Simulation summary

rev-vdW-DF2 run on ScTlS2 [P63/mmc, hexagonal], substitutional Ca impurity at the Tl site (CaTl), site fraction 1/8 (remark: doubtful: it includes the strain energy of another functional's geometry) finished: substitution energy = -1.9 eV
DFT-PBEsol run on YbBiSb [Amm2, orthorhombic], substitutional Pb impurity at the Sb site (PbSb) (next to 4 Bi, 2 Sb and 6 Yb), site fraction 1/12 (remark: doubtful: it includes the strain energy of another functional's geometry) finished: substitution energy = 0.4 eV
AM05 run on CoTe2 [Pnnm, orthorhombic], substitutional Cd impurity at the Co site (CdCo), site fraction 1/8 (remark: doubtful: it includes the strain energy of another functional's geometry) finished: substitution energy = 1.3 eV
DFT-PBEsol run on MgZn7O8 [P3m1], P substituting for O (site 7 of 8), 1 in 24 finished: substitution energy = 4.7 eV
vdW-DF2 run on chalcopyrite MgSiAs2 [I-42d], Ge substituting for As, 1 in 16 (remark: doubtful: it includes the strain energy of another functional's geometry) finished: substitution energy = 1.3 eV
DFT-PBEsol run on vacancy-ordered double perovskite Rb2SnBr6 [Fm-3m, cubic], substitutional Ba impurity at the Rb site (BaRb), site fraction 1/8 finished: substitution energy = -1.9 eV
PET-MAD-S 1.6 (machine-learned potential) run on HfSn3Se8 [P2/m, monoclinic], substitutional Te impurity at the Se site (TeSe) (site 3 of 4), site fraction 1/16 (remark: doubtful: it includes the strain energy of another functional's geometry) finished: substitution energy = 0.6 eV
DFT-PBEsol run on GaAlN2 [P3m1, trigonal], substitutional Ge impurity at the Ga site (GeGa) (site 2 of 2), site fraction 1/8 finished: substitution energy = 2.5 eV
DFT (LDA) run on Cd3Hg3STe5 [Cm, monoclinic], substitutional Au impurity at the Hg site (AuHg) (site 1 of 3), site fraction 1/9 (remark: doubtful: it includes the strain energy of another functional's geometry) finished: substitution energy = 0.8 eV
WC run on Li2TaNbO6 [R3], Mo substituting for Ta, 1 in 4 (remark: doubtful: it includes the strain energy of another functional's geometry) finished: substitution energy = 3.9 eV
SCAN run on CSi3 [P3m1, trigonal], substitutional As impurity at the Si site (AsSi) (site 6 of 6), site fraction 1/24 (remark: doubtful: it includes the strain energy of another functional's geometry) finished: substitution energy = 0.4 eV
optB88-vdW run on CdIn2O4 [I41/amd, tetragonal], substitutional Sb impurity at the Cd site (SbCd), site fraction 1/4 (remark: doubtful: it includes the strain energy of another functional's geometry) finished: substitution energy = 1.6 eV
DFT-PBE run on Li2CdPb [Fm-3m, cubic], substitutional Mg impurity at the Cd site (MgCd), site fraction 1/8 (remark: doubtful: it includes the strain energy of another functional's geometry) finished: substitution energy = 0.1 eV
DFT (LDA) run on Ga2Al3Sb5 [Cm, monoclinic], substitutional Sn impurity at the Sb site (SnSb) (site 1 of 5), site fraction 1/15 (remark: doubtful) finished: substitution energy = 0.6 eV
DFT-r2SCAN run on PdSi [P213, cubic], substitutional Ge impurity at the Si site (GeSi), site fraction 1/16 finished: substitution energy = 0.0 eV
PET-OMat-S (machine-learned potential) run on GeSiO4 [C2221, orthorhombic], substitutional In impurity at the Ge site (InGe), site fraction 1/4 finished: substitution energy = 3.2 eV
vdW-DF run on InGa3Se3S [P3m1, trigonal], substitutional Pb impurity at the In site (PbIn), site fraction 1/4 (remark: doubtful: it includes the strain energy of another functional's geometry) finished: substitution energy = 1.4 eV
PET-OMAD-S (machine-learned potential) run on Sn2Si5Ge7 [Cm, monoclinic], substitutional Al impurity at the Si site (AlSi) (site 3 of 5), site fraction 1/15 finished: substitution energy = 0.0 eV
DFT-PBE run on SnGe4STe4 [Cm], Sb substituting for Te (site 4 of 4), 1 in 12 (remark: doubtful: it includes the strain energy of another functional's geometry) finished: substitution energy = 0.7 eV
PET-OMat-S+D3(BJ) (machine-learned potential) run on Na2AlInSi4O12 [C2, monoclinic], substitutional Li impurity at the Na site (LiNa) (site 2 of 2), site fraction 1/4 finished: substitution energy = -0.1 eV
PBE+D3(BJ) run on WMoS3Te [P3m1, trigonal], substitutional Bi impurity at the Te site (BiTe), site fraction 1/4 finished: substitution energy = 1.2 eV
SevenNet-0 (machine-learned potential) run on MgCuAs [P4/nmm], Pt substituting for Cu, 1 in 8 finished: substitution energy = -0.5 eV
r²SCAN+D3(BJ) run on In3GaTe2Se2 [P3m1, trigonal], substitutional Cd impurity at the In site (CdIn) (next to 1 In and 3 Te), site fraction 1/12 finished: substitution energy = 0.8 eV
DFT-PBEsol run on Al4HfZrC5 [R3m], P substituting for C (site 4 of 5), 1 in 15 finished: substitution energy = 0.1 eV